First-principles data

Compound	Space group	Case	observed	Functional	Remark	Result
triclinic SICl	P1, triclinic	-	-	GW (G0W0 from HSE06)	-	theoretical smallest valence-to-conduction band gap at the same k-point 3.495 eV
trigonal CaAl2Si2O8	P-3, trigonal	-	-	DD-r2SCANH	-	theoretical band-gap energy 9.08 eV
V4CrFe	P4/mmm	-	-	DFT-LDA	-	cell volume per atom 11.7 A^3/atom
NaBeN	P63/mmc	-	-	GGA-PBEsol	doubtful	directional harmonic mean hole mass ⟨1/m_h*⟩⁻¹ 0.588 m0
rhombohedral NaCaTeI	R3m, rhombohedral	-	-	PBEsol0	-	theoretical smallest valence-to-conduction band gap at the same k-point 3.974 eV
L12 Cu3Al	Pm-3m, cubic	-	-	r²SCAN	-	cell volume per atom 12.1 A^3/atom
tetragonal Ga3NAs2	I-4m2, tetragonal	+1.5% isotropic strain within the (001) plane	-	r²SCAN	doubtful: the result may have an error that comes from the set-up or the analysis	maximum distance from Ga to its first-shell neighbors 2.401 Å
Sr2AsI	R-3m	+3% uniaxial strain along [1-100]	-	HSE	-	theoretical smallest valence-to-conduction band gap at the same k-point 2.297 eV; energy relative to the unstrained structure 4.935 meV atom⁻¹; uniaxial stress σ (positive in tension) 1.457 GPa
tetragonal BeSiP2	I-42d, tetragonal	-	-	HSE	-	theoretical smallest valence-to-conduction band gap at the same k-point 1.869 eV
orthorhombic Pd-Ag compound PdAg	Pmma, orthorhombic	-	-	HSE	-	density of electronic states g(E) within roughly 0.4 eV on either side of the Fermi level 0.306 states/eV per atom
tetragonal SrRuO3 (strontium ruthenium oxide)	I4/mcm, tetragonal	-0.5% isotropic strain within the (110) plane	-	GGA-PBEsol	without LO-TO splitting	maximum zone-center phonon frequency (no LO-TO splitting) 687 cm-1
Cd3Hg2S4Te	R3m	-	-	r²SCAN	without LO-TO splitting	maximum zone-center phonon frequency (no LO-TO splitting) 285 cm-1
Bi4Te4SeS	P2/m	-	-	r2SCAN+rVV10	-	ρ 7.463 g cm⁻³; mean NN distance 3.033 Å; length of lattice vector a 7.411 Å; b lattice parameter 4.280 Å; c 10.52 Å; angle between the a and c axes of the conventional cell 103.5 deg
1T-SnSe2	P-3m1	+3% biaxial strain in the (0001) plane	unstrained SnSe2 (CdI2 type, P-3m1): smallest direct gap = 1.62 eV (single crystal, 300 K, forbidden direct transitions, optical absorption edge)	evGW0@r2SCAN	-	theoretical smallest valence-to-conduction band gap at the same k-point 1.159 eV
monoclinic ordered Hg0.75Zn0.25Se0.25Te0.75	Cm, monoclinic	-	-	MACE-MPA-0 (machine-learned potential)	-	lowest optical-branch frequency at the BZ center (negative for an imaginary mode) 21.48 cm-1
cubic Zr-Os-Ir-Al compound ZrOsIrAl	F-43m, cubic	-	-	DFT-LDA	doubtful: the gap is so narrow that the bands may be inverted	average electron effective mass 0.34 m0
NbTi2SiC4	P3m1	-	-	r²SCAN	-	ΔH_f -0.22 eV atom⁻¹
tetragonal Nb-Ta-Ir compound Nb2TaIr	P42/mmc, tetragonal	-	-	r²SCAN	-	ρ 13.62 g cm⁻³; mean NN distance 2.643 Å; length of lattice vector a 5.129 Å; c 5.181 Å; average nearest-neighbor distance at the 14-coordinate Nb site 2.992 Å
orthorhombic PbSi4C	Imm2, orthorhombic	ε_[010] = -3.6%, uniaxial	-	optB88-vdW	-	cell volume per atom 19.8 A^3/atom
YAg2Ga2	I4/mmm	-	-	GGA-PBEsol	without LO-TO splitting	maximum zone-center phonon frequency (no LO-TO splitting) 257 cm-1
RbLiCdF6	P312	-	-	vdW-DF-C09	-	lowest optical-branch frequency at the BZ center (negative for an imaginary mode) 62.93 cm-1
rhombohedral Hf-Mo-Al compound Hf2MoAl3	R-3m, rhombohedral	-	-	HSE	-	theoretical band-gap energy 0.00 eV
cubic ordered Sr0.5Ca0.5Cd	Fm-3m, cubic	-	-	HSE	-	bulk modulus 27 GPa
tetragonal AgFeSb (silver iron antimonide)	P4/nmm, tetragonal	-	-	HISS	-	theoretical band-gap energy 0.00 eV
trigonal W2MoGeC4	P3m1, trigonal	-1% isotropic strain within the (11-20) plane	-	r²SCAN	-	lattice strain perpendicular to the (11-20) planes 1.116 %
tetragonal SrCo2Ge2 (strontium cobalt germanide)	I4/mmm, tetragonal	in the unit cell of SrRu2Ge2	-	r²SCAN	-	orientationally averaged ρλ figure of merit 15.09 10⁻¹⁶ Ω m²; bulk resistivity × MFP, basal plane 13.13 10⁻¹⁶ Ω m²; out-of-plane (c-axis) ρλ product 21.47 10⁻¹⁶ Ω m²
tetragonal SrCr2C2 (strontium chromium carbide)	I4/mmm, tetragonal	-	-	HSE	-	lowest optical-branch frequency at the BZ center (negative for an imaginary mode) 73.10 cm-1
triclinic Cu2TlAlSe3S	P1, triclinic	-	-	rev-vdW-DF2	doubtful: it includes the strain energy of another functional's geometry	formation energy referenced to the I-4 phases of Cu2TlAlSe4 and Cu2TlAlS4 1.671 meV atom⁻¹
Ti2S2SeTe	P3m1	-	-	rVV10	-	density of electronic states g(E) within roughly 0.2 eV on either side of the Fermi level 0.454 states/eV per atom
monoclinic InSnIBr2	C2/m, monoclinic	-	-	DFT-LDA	-	cell volume per atom 33.9 A^3/atom
cubic W-Fe compound WFe3	Pm-3m, cubic	-	-	revTPSS	doubtful: it includes the strain energy of another functional's geometry	ΔH_f 0.10 eV atom⁻¹
triclinic Ge4S5O3	P1, triclinic	-	-	WC	-	ΔH_f -0.73 eV atom⁻¹